Computed values

DD-r2SCAN gives a rhodium substitutional on silicon (Rh_Si) in β-silicon nitride in P6_3/m (spin magnetic moments of 0 and 1 μB in charge states -3 and -4, respectively) (remark: one charge is never the lowest (negative U); the spin is unsure; an unsure charge correction; such values missed their lab check) a vertical emission energy if radiative (electron capture at charge -3) of 0.79 eV, a vertical photoionization energy (electron release from charge -4) of 2.93 eV, a vertical emission energy if radiative (hole capture at charge -4) of 4.02 eV and a vertical photoionization energy (hole release from charge -3) of 6.16 eV. r2SCAN+rVV10//rev-vdW-DF2 gives the dissociation of adsorbed AlFI2 into adsorbed AlI2 and F on the Al/Ni-terminated NiAl(110) surface (remark: the same calculation in rev-vdW-DF2 missed its lab check) an energy of the transition state relative to the gas-phase reactant of -1.45 eV. rev-vdW-DF2 predicts that SiH3SiH2/Mo5Si3(110) (Si-terminated) has a net Bader charge on the adsorbate of -0.21 e, a work function change on adsorption (one adsorbate per 1.01 nm²) of -0.06 eV and a highest harmonic wavenumber of the adsorbate of 2144 cm-1. CCSD(T)//PBE0-D3(BJ) predicts that the gas-phase reaction SiF3(hmds) → SiF3 + hmds (hmds: bis(trimethylsilyl)amido) (remark: not checked against measurements) has a bond dissociation enthalpy at 298 K of 525.9 kJ/mol. RPBE gives a pseudomorphic Pd film on Os(0001) (remark: the same calculation in r2SCAN+rVV10 missed its lab check on wetting) a binding energy per atom of the first monolayer against free atoms (positive if bound) of 3.66 eV and an energy per atom to bury the first monolayer under the substrate's top layer of 1.23 eV. DFT-r2SCAN predicts that an O atom (bonded to 1 Ga and 2 Zn; 3.16 Å from the defect) at interstitial H (charge -1; as a hydroxyl; nearest metals Zn at 2.3 Å, Zn at 2.6 Å, In at 2.9 Å, In at 3.0 Å and In at 3.3 Å) in low-density a-InGaZnO4 (ρ = 5.24 g/cm³) (remark: such values missed their lab check; a learned potential made the glass; metals trap two of the electrons, and in HSE06 such forms are almost never as stable as charge +1) has a quadrupole coupling C_Q of ¹⁷O of 4.12 MHz and a field-gradient asymmetry η of 0.53. ωB97M-V/SMD//B3LYP-D4 with no outer waters gives the aqueous [Ru(C6H4N3)(H2O)5]⁺ ion (octahedral, singlet, ligand bound by 1 ring N; ligand, in any protonation state: benzotriazole) an intrinsic atomic orbital charge on Ru of 0.89 e, an intrinsic atomic orbital charge on the benzotriazole ligand of -0.62 e, a mean intrinsic atomic orbital charge per water ligand of 0.15 e and an intrinsic atomic orbital charge on the most positive H of 0.435 e. PBE0-D3(BJ)//ωB97X-D3(BJ) gives the reaction SiCl4(g) + SiHCl3(g) → Si2Cl6(g) + HCl(g) (remark: not checked against measurements) a reaction enthalpy at 298 K of 79.0 kJ/mol. transition-state theory on HSE06-D3(BJ)//r2SCAN+rVV10 predicts that the reaction SiH2Cl2(g) → SiH2Cl* + Cl* (dissociative adsorption; SiH2Cl goes to the Ge atom and Cl to the Sn atom) at the two atoms of one dimer (bare Ge and bare Sn) on Ge(001)-(2×1):H surface, apart from the reacting sites (A = 2.56 nm² per surface cell) (remark: r2SCAN+rVV10 missed its lab check on barriers; a barrierless path may exist) has a log10 of the rate of crossing the barrier in s⁻¹ (from the gas at 1 Torr, per free site, 300 °C) of 0.5, a log10 of the rate of crossing the barrier in s⁻¹ (from the gas at 1 Torr, per free site, 400 °C) of 0.6, a log10 of the rate of crossing the barrier in s⁻¹ (from the gas at 1 Torr, per free site, 500 °C) of 0.8, a log10 of the rate constant of crossing the barrier in s⁻¹ (from the adsorbed state, 300 °C) of 6.5, a log10 of the rate constant of crossing the barrier in s⁻¹ (from the adsorbed state, 400 °C) of 7.4 and a log10 of the rate constant of crossing the barrier in s⁻¹ (from the adsorbed state, 500 °C) of 8.0. HSE06 (partly with r2SCAN force constants) + T-matrix and Boltzmann transport gives a tin substitutional on magnesium (Sn_Mg) in MgO (magnesium oxide) (charge q = 0, n_def = 1×10²⁰ cm⁻³) (remark: the same calculation in r2SCAN missed its lab check) a lattice thermal conductivity at 200 K of 49.9 W/(m K), a lattice thermal conductivity at 400 K of 28.6 W/(m K) and a lattice thermal conductivity at 600 K of 19.5 W/(m K). ωB97M-V/C-PCM//B3LYP-D4 gives the cleavage by aqueous H3PO4 of the Si–N bond of Si(NH2)2-NH in cyclic Si(NH2)2NH(SiH2NH), a cluster model for silicon nitride (1 M etchant, 3 more waters treated explicitly, associative channel) (remark: this method missed its lab check) a Gibbs energy of the reactant complex relative to the separated reactants (25 °C) of 4.7 kJ/mol, a Gibbs energy of the first transition state relative to the separated reactants (Si-O forms, 25 °C) of 16.4 kJ/mol, a Gibbs energy of the first intermediate relative to the separated reactants (adduct, 25 °C) of -34.4 kJ/mol, a Gibbs energy of the second intermediate relative to the separated reactants (adduct, 25 °C) of -83.2 kJ/mol, a Gibbs energy of the third transition state relative to the separated reactants (Si-N breaks, 25 °C) of -82.6 kJ/mol and a Gibbs energy of the product complex relative to the separated reactants (25 °C) of -154.1 kJ/mol. RPBE on r2SCAN+rVV10 geometries predicts that one Au atom on substrate-free monolayer 1H-WSe2 with one vacant W site (remark: not checked against measurements; from below, a trap on the path costs more to leave; leaving the opening costs more) has a barrier to pass through the sheet from where it lands (from above) of 0.00 eV and a barrier to pass through the sheet from where it lands (from below) of 0.00 eV.